Simulation summary

| Compound | Symmetry | System | Theory | Remark | Result | experimental value |
|---|---|---|---|---|---|---|
| Al1 Cl6 Cs2 Li1 | P3̄m1 | - | BSE on r²SCAN | - | Li K-edge XLD 2.20 Mb; E_CBM − E_peak for the first Li K-edge XANES peak (BSE) 0.1 eV | - |
| In1 Ni2 Zn1 | Fm3̄m | spin-orbit: if heavy | anisotropic Eliashberg theory in r²SCAN | - | anisotropic Eliashberg Tc with the r2SCAN functional (incl. SOC correction, if any) 0.3 K | - |
| La2 Mg1 | I4/mmm | - | r2SCAN | - | D_calc 4.93 g/cm^3; cohesive energy Ec 3.28 eV atom⁻¹; DOS(EF) 0.69 per eV per atom | - |
| Ag1 Cu1 Sb2 Se4 | C2/c | - | HSE06 with spin-orbit coupling | - | calculated electronic band gap 1.42 eV | - |
| O3 Pb1 V1 | P2₁/m | - | r²SCAN+U | the magnetic order is undecided | maximum local magnetic moment 0.73 Bohr magnetons; μ_0M_s 0.16 T; magnetic energy difference ΔE = E_other − EFM (lowest-energy other order) 0.0 meV per magnetic atom | - |
| β-cristobalite SiO₂ | I4̄2d | - | r2SCAN | - | formation enthalpy -3.06 eV atom⁻¹ | SiO2 (α-quartz): formation enthalpy = -910.7 kJ/mol (298 K, assessed for consistency with phase equilibria) |
| Re1 Se4 Tc1 Tl2 | R3̄ | - | an optimally tuned hybrid with spin-orbit coupling | - | calculated electronic band gap 1.21 eV | - |
| Cu3TaTe4 | P-43m | temperature: 900, bands: hse06, doping: 19 | Boltzmann transport at a constant relaxation time (r²SCAN's bands fitted to HSE06's, with spin-orbit coupling) | - | S (p = 10¹⁹ cm⁻³, T = 900 K, constant τ) 428 uV/K; m*_cond (10¹⁹ holes/cm³, 900 K) 0.63 m₀; Fermi surface complexity factor at a hole concentration of 10¹⁹ cm⁻³ and 900 K 1.8; maximum p-type power factor at 900 K (τ = 10 fs) 32.3 μW/(cm K²); p-type PF_max (best axis, 900 K, τ = 10 fs) 32.3 μW/(cm K²); p-type power factor anisotropy at 900 K (best-axis peak over worst-axis value at the same doping) 1.0 | - |
| Na4Al4Si19 | I-43m | - | r2SCAN | - | D_calc 2.21 g/cm^3; formation energy ΔEcp relative to the most competing phases 91 meV per atom; cohesive energy Ec 3.95 eV atom⁻¹ | - |
| Li6ScGaN4 | I213 | - | r2SCAN | - | V/N 9.7 Å³ per atom | - |
| HfAlCN | P3m1 | - | r2SCAN | - | rigidity modulus 140 GPa; Young's modulus 346 GPa | - |
| Cu3 S4 Si1 | I4̄2m | - | r2SCAN | - | formation enthalpy -0.54 eV atom⁻¹ | - |
| Se2 Sn1 Y3 | P3̄m1 | - | r²SCAN, for the best-conducting or the mean polarisation | above a zero of ε1 at 1.48 eV that is too damped to count | lowest plasmon energy ħω_p (highest-conductivity or averaged polarization) 15.31 eV | - |
| Cu3Hf2Nb2O12 | Pn-3 | - | r²SCAN+U | - | maximum local magnetic moment 0.70 Bohr magnetons; μ_0M_s 0.00 T; magnetic energy difference ΔE = E_other − EFM (lowest-energy other order) -4 meV per magnetic atom | - |
| CdZn3Sb8 | P21 | temperature: 600, bands: hse06, doping: 19 | Boltzmann transport at a constant relaxation time (r²SCAN's bands fitted to HSE06's, with spin-orbit coupling) | - | S (p = 10¹⁹ cm⁻³, T = 600 K, constant τ) 340 uV/K; m*_cond (10¹⁹ holes/cm³, 600 K) 0.83 m₀; Fermi surface complexity factor at a hole concentration of 10¹⁹ cm⁻³ and 600 K 0.8; maximum p-type power factor at 600 K (τ = 10 fs) 8.0 μW/(cm K²); p-type PF_max (best axis, 600 K, τ = 10 fs) 12.3 μW/(cm K²); p-type power factor anisotropy at 600 K (best-axis peak over worst-axis value at the same doping) 5.8 | - |
| Bi1 Ti3 | R3̄c | - | PBEsol | - | D_calc 8.13 g/cm^3; formation energy ΔEcp relative to the most competing phases 18 meV per atom; DOS(EF) 1.60 per eV per atom | - |
| Cu3Mg2SbO6 | R-3c | - | r²SCAN+rVV10 | - | magnetic moment per atom 0.00 Bohr magnetons per atom | - |
| S2 Sc2 Se1 | R3̄m | temperature: 300 | Boltzmann equation in r²SCAN+rVV10 | - | average κL at 300 K (BTE, r2SCAN) 8.47 W/(m·K); minimum over directions of the lattice thermal conductivity (LTC) at 300 K using r²SCAN with a dispersion correction 1.66 W/(m·K); ratio of largest to smallest principal lattice thermal conductivity at 300 K from the phonon Boltzmann equation at the r²SCAN level 7.14; r2SCAN+vdW average phonon linewidth-to-frequency ratio at 300 K 1.0 %; ratio of coherence conductivity κc to total lattice thermal conductivity κL at 300 K (BTE with the r2SCAN functional) 0.87 % | - |
| O1 Sc4 Y1 | Cmcm | - | r2SCAN | - | D_calc 3.75 g/cm^3; formation energy ΔEcp relative to the most competing phases 134 meV per atom; cohesive energy Ec 4.79 eV atom⁻¹; DOS(EF) 0.89 per eV per atom | - |
| Ta1 Zn2 (111) | Fd3̄m | - | r²SCAN+rVV10 | - | E_surf 2.43 J m-2 | - |
| Ba4 Ge12 P4 Pt3 Si4 | P4̄3n | - | HSE06 | - | calculated Eg^dir 0.71 eV | - |
| Al1 Cu4 Zn3 | R3̄m | - | r2SCAN | - | magnetic moment per atom 0.00 Bohr magnetons per atom | - |
| inverse spinel Mg₂SnO₄ | Imma | start: r²SCAN, carriers: electrons | G₀W₀@r²SCAN, with spin-orbit coupling where it matters, at 300 K | - | DOS mass of electrons mde from G0W0 quasiparticle bands 0.33 m₀ | - |
| O8 Sn3 Ti1 | Immm | - | HSE06 | - | magnetic moment per atom 0.00 Bohr magnetons per atom | - |
| Be1 C4 N2 Si5 | P4̄m2 | carriers: electrons | PBEsol, with HSE06's band energies | - | percentage of n-type resistivity due to acoustic-phonon scattering, rounded to the nearest 5% 20 %; n-type density-of-states effective mass from HSE06 bands 0.68 m₀ | - |
| ordered CsCd₀.₅Zn₀.₅AuTe₂ | C222 | - | r²SCANh | - | V/N 36.5 Å³ per atom | - |
| Ga1 Se4 Y5 | I4/m | - | r²SCAN+rVV10 | - | V/N 24.2 Å³ per atom | - |
| Bi4 Nb6 Ni1 Te10 | I4̄3m | - | r²SCAN+rVV10 | - | formation enthalpy -0.34 eV atom⁻¹ | - |
| Au2 Na4 O1 | P4/nmm | spin-orbit: if heavy | Ziman's formula (on r²SCAN's electron-phonon coupling, with PBEsol's spin-orbit correction) | - | phonon-limited TCR at 300 K (r2SCAN, including any SOC correction) 0.349 % per K | - |
| Al2 As4 Mg1 Si1 | Pmn2₁ | - | r2SCAN | - | V/N 23.2 Å³ per atom | - |
| Co1 Fe6 Ti1 | I4/mmm | - | phonons alone in PBEsol, with the spins held in order, at 300 K | - | phonon-limited electrical resistivity at 300 K 11.63 uOhm cm; phonon-limited electron mean free path at 300 K 8.8 nm | - |
| C1 Cr2 | Pnnm | - | r2SCAN | - | T_vis (daylight, 10 nm thick film) 22 %; −ε1/ε2 at 633 nm 0.11; power reflection coefficient at 633 nm 61 %; difference in %R between polarizations (λ = 633 nm) 13 points; mean interband contribution to Im ε between 800 and 2500 nm 37.4; average 700–1350 nm optical absorption per particle volume for a small spherical nanoparticle in water 3.3 μm² per μm³ | - |